DFT results

At the hybrid DFT (HSE06) level, Al-site Fe in wurtzite aluminium nitride [P6_3mc, hexagonal] (M_tot = 4 μ_B at q = +1, M_tot = 5 μ_B at q = 0) (remark: such barriers missed their lab check, and real ones can be far lower) shows a classical capture barrier from the configuration-coordinate curves (hole capture at charge 0) of 0.01 eV and a Marcus capture barrier (hole capture at charge 0) of 0.01 eV.
According to DD-r2SCAN, Zn-site Ti in zincblende zinc monosulfide [F-43m, cubic] (M_tot = 1 μ_B at q = +1, M_tot = 2 μ_B at q = 0) (remark: such barriers missed their lab check, and real ones can be far lower) has a classical capture barrier from the configuration-coordinate curves (electron capture at charge +1) of 1.68 eV, a Marcus capture barrier (electron capture at charge +1) of 1.45 eV, a classical capture barrier from the configuration-coordinate curves (hole capture at charge 0) of 1.69 eV and a Marcus capture barrier (hole capture at charge 0) of 1.57 eV.
At the DFT (r2SCAN) level, B-site Ni in boron nitride [F-43m, cubic] (M_tot = 2 μ_B at q = +1, M_tot = 3 μ_B at q = 0) (remark: such barriers missed their lab check, and real ones can be far lower) shows a classical capture barrier from the configuration-coordinate curves (hole capture at charge 0) of 0.02 eV and a Marcus capture barrier (hole capture at charge 0) of 0.02 eV.
At the hybrid DFT (HSE06) level, O-site C in sapphire (aluminum(III) oxide) (total magnetization (μB): 1 for q = -1, 0 for q = -2, metastable minimum for q = -1) (remark: from an extrapolated curve; such barriers missed their lab check, and real ones can be far lower) shows a classical capture barrier from the configuration-coordinate curves (hole capture at charge -2) of 1.72 eV.
According to DFT (r2SCAN), C-site Cl next to Si-site As in 4H-carborundum (on the hexagonal C and hexagonal Si sites, net moment 1 μB at charge +1 and 0 μB at charge 0) (remark: depends on the cell's size; such barriers missed their lab check, and real ones can be far lower) has a classical capture barrier from the configuration-coordinate curves (electron capture at charge +1) of 0.06 eV, a Marcus capture barrier (electron capture at charge +1) of 0.01 eV and a Marcus capture barrier (hole capture at charge 0) of 2.12 eV.
According to DFT (r2SCAN), N-site C next to Si-site B in β-trisilicon tetranitride (3-fold Si-coordinated N site, mean distance 1.74 Å, total magnetic moment 1 μB for q = -1 and 0 μB for q = -2, metastable configuration for q = -1) (remark: the pair isn't bound at some charges; from an extrapolated curve; such barriers missed their lab check, and real ones can be far lower) has a classical capture barrier from the configuration-coordinate curves (hole capture at charge -2) of 1.14 eV.
According to HISS, Sb on Zn's site in ZnTe [F-43m] (net spin 1 μB at charge +2 and 0 μB at charge +1) (remark: such barriers missed their lab check, and real ones can be far lower) has a classical capture barrier from the configuration-coordinate curves (hole capture at charge +1) of 0.01 eV and a Marcus capture barrier (hole capture at charge +1) of 0.01 eV.
At the hybrid DFT (HSE06) level, a substitutional Sb impurity next to a substitutional P impurity in diamond-cubic germanium (M_tot = 1 μ_B at q = +1, M_tot = 0 μ_B at q = 0) (remark: one charge is never the lowest (negative U); it has rearranged away from the named sites; the pair isn't bound at some charges; one vibration describes it poorly; such barriers missed their lab check, and real ones can be far lower) shows a classical capture barrier from the configuration-coordinate curves (hole capture at charge 0) of 0.10 eV.
At the HISS level, Cu at an interstitial site next to Hf-site Sc in monoclinic hafnium(IV) oxide (M_tot = 0 μ_B at q = +2, M_tot = 1 μ_B at q = +1) (remark: the host also self-traps holes; such barriers missed their lab check, and real ones can be far lower) shows a classical capture barrier from the configuration-coordinate curves (hole capture at charge +1) of 0.00 eV and a Marcus capture barrier (hole capture at charge +1) of 0.00 eV.
According to DFT (r2SCAN), antisite In on the P sublattice in zincblende indium monophosphide (M_tot = 1 μ_B at q = -1, M_tot = 0 μ_B at q = -2) (remark: one charge would lose its carrier to a band; such barriers missed their lab check, and real ones can be far lower) has a classical capture barrier from the configuration-coordinate curves (electron capture at charge -1) of 0.08 eV, a Marcus capture barrier (electron capture at charge -1) of 0.08 eV and a Marcus capture barrier (hole capture at charge -2) of 0.89 eV.
At the DD-r2SCAN level, a substitutional Se impurity next to a substitutional Ge impurity in diamond cubic elemental silicon [Fd-3m, cubic] (M_tot = 1 μ_B at q = +1, M_tot = 0 μ_B at q = 0) (remark: from an extrapolated curve; such barriers missed their lab check, and real ones can be far lower) shows a classical capture barrier from the configuration-coordinate curves (electron capture at charge +1) of 1.34 eV.
According to DFT (r2SCAN), Hf-site Au in ordered Hf0.5Zr0.5O2 [Pc, monoclinic] (M_tot = 0 μ_B at q = -3, M_tot = 1 μ_B at q = -4) (remark: it has rearranged away from the named sites; one charge is never the lowest (negative U); from an extrapolated curve; such barriers missed their lab check, and real ones can be far lower) has a classical capture barrier from the configuration-coordinate curves (electron capture at charge -3) of 0.35 eV and a Marcus capture barrier (electron capture at charge -3) of 0.31 eV.
According to HISS, H at an interstitial site next to O-site F in wurtzite zinc monoxide (M_tot = 1 μ_B at q = +1, M_tot = 0 μ_B at q = 0) (remark: one charge is never the lowest (negative U); the pair isn't bound at some charges; one vibration describes it poorly; such barriers missed their lab check, and real ones can be far lower) has a classical capture barrier from the configuration-coordinate curves (electron capture at charge +1) of 0.01 eV, a Marcus capture barrier (electron capture at charge +1) of 0.01 eV and a Marcus capture barrier (hole capture at charge 0) of 0.00 eV.
According to HISS, Ga-site Re in monoclinic gallium sesquioxide (6-fold O-coordinated Ga site, mean distance 2.00 Å, total magnetic moment 0 μB for q = +4 and 1 μB for q = +3, metastable configuration for q = +4) (remark: the carrier changes its orbital on the way; from an extrapolated curve; such barriers missed their lab check, and real ones can be far lower) has a classical capture barrier from the configuration-coordinate curves (electron capture at charge +4) of 2.19 eV.
According to hybrid DFT (HSE06), a Ge monovacancy next to Si-site P in zincblende Si0.5Ge0.5 (alloy with ordered site occupancy, spin-only moment 0 μ_B at charge state -1, 1 μ_B at charge state -2) (remark: the same atoms are lower as another defect; such barriers missed their lab check, and real ones can be far lower) has a classical capture barrier from the configuration-coordinate curves (electron capture at charge -1) of 0.01 eV, a Marcus capture barrier (electron capture at charge -1) of 0.01 eV and a Marcus capture barrier (hole capture at charge -2) of 1.60 eV.
According to DFT (r2SCAN), Li at an interstitial site next to Si-site Mg in alpha-quartz silicon(IV) oxide (total magnetization (μB): 1 for q = +2, 2 for q = +1, metastable minimum for q = +1) (remark: it has rearranged away from the named sites; the same atoms are lower as another defect; a lower electronic state was found; one vibration describes it poorly; one charge would lose its carrier to a band; such barriers missed their lab check, and real ones can be far lower) has a classical capture barrier from the configuration-coordinate curves (hole capture at charge +1) of 1.02 eV.
According to HISS, P-site Cl in zincblende gallium monophosphide [F-43m, cubic] (M_tot = 1 μ_B at q = +1, M_tot = 0 μ_B at q = 0) (remark: one charge is never the lowest (negative U); one vibration describes it poorly; from an extrapolated curve; such barriers missed their lab check, and real ones can be far lower) has a classical capture barrier from the configuration-coordinate curves (hole capture at charge 0) of 0.02 eV.
According to DFT (r2SCAN), Y-site Sn in cubic yttrium sesquioxide (Y site with 6 O ligands, mean bond length 2.28 Å, net spin moment 1 μB when the charge is 0 and 0 μB when it is -1) (remark: one charge is never the lowest (negative U); the host also self-traps holes; such barriers missed their lab check, and real ones can be far lower) has a classical capture barrier from the configuration-coordinate curves (hole capture at charge -1) of 0.61 eV and a Marcus capture barrier (hole capture at charge -1) of 0.48 eV.
According to DD-r2SCAN, O-site N in anatase (titanium(IV) oxide) (total magnetization (μB): 1 for q = +2, 0 for q = +1, metastable minimum for q = +2) (remark: one charge is never the lowest (negative U); such barriers missed their lab check, and real ones can be far lower) has a classical capture barrier from the configuration-coordinate curves (electron capture at charge +2) of 0.00 eV and a Marcus capture barrier (electron capture at charge +2) of 0.00 eV.
According to hybrid DFT (HSE06), Cu on Ti's site in tetragonal SrTiO3 [I4/mcm] (net spin 1 μB at charge +2 and 0 μB at charge +1) (remark: a lower electronic state was found; depends on the cell's size; may include a distortion of the host itself; from an extrapolated curve; such barriers missed their lab check, and real ones can be far lower) has a classical capture barrier from the configuration-coordinate curves (electron capture at charge +2) of 0.27 eV, a Marcus capture barrier (electron capture at charge +2) of 0.47 eV and a Marcus capture barrier (hole capture at charge +1) of 0.15 eV.
According to hybrid DFT (HSE06), O-site N in rutile germanium(IV) oxide [P4_2/mnm, tetragonal] (total magnetization (μB): 0 for q = +5, 1 for q = +4, metastable minimum for q = +4) (remark: it has rearranged away from the named sites; the same atoms are lower as another defect; an unsure charge correction; such barriers missed their lab check, and real ones can be far lower) has a classical capture barrier from the configuration-coordinate curves (hole capture at charge +4) of 0.16 eV.
At the DFT (r2SCAN) level, an As interstitial in zincblende gallium monoarsenide [F-43m, cubic] (total magnetization (μB): 0 for q = +1, 1 for q = 0, metastable minimum for q = +1) (remark: such barriers missed their lab check, and real ones can be far lower) shows a classical capture barrier from the configuration-coordinate curves (electron capture at charge +1) of 0.57 eV, a Marcus capture barrier (electron capture at charge +1) of 0.73 eV, a classical capture barrier from the configuration-coordinate curves (hole capture at charge 0) of 0.00 eV and a Marcus capture barrier (hole capture at charge 0) of 0.00 eV.
According to DFT (r2SCAN), Zr-site Au in monoclinic zirconium(IV) oxide (total magnetization (μB): 1 for q = -2, 0 for q = -3, metastable minimum for q = -3) (remark: the host also self-traps holes; such barriers missed their lab check, and real ones can be far lower) has a classical capture barrier from the configuration-coordinate curves (hole capture at charge -3) of 0.78 eV and a Marcus capture barrier (hole capture at charge -3) of 0.59 eV.
At the DFT (r2SCAN) level, H at an interstitial site next to O-site N in bixbyite diindium trioxide (total magnetization (μB): 0 for q = +2, 1 for q = +1, metastable minimum for q = +2) (remark: one charge is never the lowest (negative U); one vibration describes it poorly; from an extrapolated curve; such barriers missed their lab check, and real ones can be far lower) shows a classical capture barrier from the configuration-coordinate curves (electron capture at charge +2) of 0.36 eV.
At the HISS level, Ir on C's site in C [Fd-3m] (net spin 1 μB at charge 0 and 0 μB at charge -1) (remark: from an extrapolated curve; such barriers missed their lab check, and real ones can be far lower) shows a classical capture barrier from the configuration-coordinate curves (electron capture at charge 0) of 0.36 eV.
At the HISS level, Ga-site Ru in CuAu-I ordered In0.5Ga0.5As [P-4m2, tetragonal] (M_tot = 0 μ_B at q = +1, M_tot = 1 μ_B at q = 0) (remark: from an extrapolated curve; such barriers missed their lab check, and real ones can be far lower) shows a classical capture barrier from the configuration-coordinate curves (electron capture at charge +1) of 0.09 eV.
According to DD-r2SCAN, Si-site Cu in disilicon dinitride oxide [Cmc2_1, orthorhombic] (M_tot = 4 μ_B at q = +1, M_tot = 3 μ_B at q = 0) (remark: from an extrapolated curve; such barriers missed their lab check, and real ones can be far lower) has a classical capture barrier from the configuration-coordinate curves (hole capture at charge 0) of 0.08 eV.
According to DD-r2SCAN, a N monovacancy next to N-site As in wurtzite gallium mononitride [P6_3mc, hexagonal] (M_tot = 1 μ_B at q = +2, M_tot = 0 μ_B at q = +1) (remark: one charge is never the lowest (negative U); from an extrapolated curve; such barriers missed their lab check, and real ones can be far lower) has a classical capture barrier from the configuration-coordinate curves (hole capture at charge +1) of 0.00 eV.
According to hybrid DFT (HSE06), Zn-site Ti in zincblende zinc monoselenide (M_tot = 1 μ_B at q = +1, M_tot = 2 μ_B at q = 0) (remark: such barriers missed their lab check, and real ones can be far lower) has a classical capture barrier from the configuration-coordinate curves (electron capture at charge +1) of 0.46 eV, a Marcus capture barrier (electron capture at charge +1) of 0.44 eV, a classical capture barrier from the configuration-coordinate curves (hole capture at charge 0) of 0.98 eV and a Marcus capture barrier (hole capture at charge 0) of 0.91 eV.